Calculated properties

Q: What does r2SCAN give for the (100) surface of YbRh in Pm-3m (ending in half a plane of Yb over Rh)?
A: The work function is 2.6 eV.

Task: estimate the r2SCAN result for the (001) surface of CeYbS3 in Cmcm (ending in S over Yb).
Answer: work function 5.1 eV

Task: estimate the r2SCAN result for Co₄Si (121) in I4/m (Co₄Si-terminated, with Co₄Si beneath).
Answer: work function 4.9 eV

Task: estimate the r2SCAN result for Au₃Sr₂Si (111) in Pmm2 (Au-terminated, with Au and 2 Sr beneath).
Answer: work function 3.3 eV

Task: estimate the r2SCAN result for the (0001) surface of Hf3MoC4 in R-3m (ending in half a plane of Mo over C).
Answer: work function 3.2 eV

Q: What does r2SCAN give for the (11-21) surface of TbRhIn in P-62m (ending in RhIn over Tb)?
A: The work function is 4.0 eV.

Task: estimate the r2SCAN result for CrBa₃S₅ (101̄0) in P6₃/mcm (Ba-terminated, with S beneath).
Answer: work function 1.9 eV

Task: estimate the r2SCAN result for Cu₃SnP₄O₁₆ (101) in Pm (terminated by 2 O, with O beneath).
Answer: work function 7.7 eV

Q: What does r2SCAN give for Ni₂Ta₃Si (100) in Fd3̄m (terminated by 2 Ni, with Ta beneath)?
A: The work function is 4.7 eV.

Task: estimate the r2SCAN result for Ga₃Ru₂La₂ (001) in P1̄ (terminated by half a layer of Ga, with Ru beneath).
Answer: work function 3.9 eV

Task: estimate the r2SCAN result for IrMgLa₄ (100) in F4̄3m (terminated by half a layer of Mg, with La beneath).
Answer: work function 3.0 eV

Task: estimate the r2SCAN result for Nb₄BaO₆ (001) in P4/mmm (BaO-terminated, with 2 O beneath).
Answer: work function 1.1 eV

Q: What does r2SCAN give for Ag₄OF₂ (001) in C2/m (terminated by half a layer of O, with Ag beneath)?
A: The work function is 5.5 eV.

Task: estimate the r2SCAN result for B19 PtMo (001) (Pt-terminated, with Mo beneath).
Answer: work function 5.2 eV

Task: estimate the r2SCAN result for Ga₈As₇N (111) in F4̄3m (terminated by 3 Ga, with 4 As beneath).
Answer: work function 4.3 eV

Task: estimate the r2SCAN result for TiZr₂C₃ (101̄1) in P3̄m1 (C-terminated, with Ti beneath).
Answer: work function 4.8 eV

Q: What does r2SCAN give for Ir₂CuO₆ (100) in P4₂/mnm (terminated by 2 O (out of 3 O), with O (out of 3 O) and CuIr₂ beneath)?
A: The work function is 6.8 eV.

Task: estimate the r2SCAN result for PdY₂Si₃ (100) in Fmmm (terminated by 0.5 Y (out of 2 Y), with PdSi₃ beneath).
Answer: work function 2.5 eV

Task: estimate the r2SCAN result for the (001) surface of LaNi3In6 in Pmmn (ending in half a plane of La over In).
Answer: work function 3.4 eV

Task: estimate the r2SCAN result for L21 AlMnRh₂ (100) (terminated by 2 Rh, with MnAl beneath).
Answer: work function 4.1 eV

Task: estimate the r2SCAN result for the (001) surface of Hf4NiP in P4/mcc (ending in half a plane of NiP over 4 Hf).
Answer: work function 4.2 eV

Task: estimate the r2SCAN result for the (001) surface of Ba2FeNi2N2 in Cmce (ending in Ba over N).
Answer: work function 1.3 eV

Q: What does r2SCAN give for anticotunnite Mg₂Si (100) (Mg-terminated, with Mg and 2 Si beneath)?
A: The work function is 3.1 eV.

Task: estimate the r2SCAN result for InPd₂Er₂ (100) in P4/mbm (Pd-terminated, with Er beneath).
Answer: work function 3.8 eV

Q: What does r2SCAN+rVV10 give for Y₄PTe₃ (201) in Cmmm (Y-terminated, with Y₂PTe₃ beneath)?
A: The work function is 3.0 eV.

Q: What does r2SCAN give for shandite Sn₂Rh₃S₂ (011̄2) in R3̄m (S-terminated, with 2 Rh beneath)?
A: The work function is 5.1 eV.

Task: estimate the r2SCAN result for Al₂Rh₄NiFe (101) in P4/mmm (terminated by 2 Rh, with 2 Al beneath).
Answer: work function 4.4 eV

Q: What does r2SCAN give for Ga₄Ru₄Sr₃ (110) in I4̄3m (Ru-terminated, with SrRu₂Ga₂ beneath)?
A: The work function is 3.5 eV.

Q: What does r2SCAN give for Hf₃Ge₂ (100) in P4/mbm (terminated by half a layer of Hf, with Ge beneath)?
A: The work function is 3.7 eV.

Q: What does r2SCAN give for half-Heusler SnPtTi (100) (Pt-terminated, with TiSn beneath)?
A: The work function is 4.4 eV.

Q: What does r2SCAN give for NbAuS₂ (0001) in P6̄m2 (S-terminated, with Nb beneath)?
A: The work function is 5.9 eV.

Q: What does r2SCAN give for BiBa₂O₄ (101̄) in P1 (terminated by half a layer of BiO₂, with Ba beneath)?
A: The work function is 3.1 eV.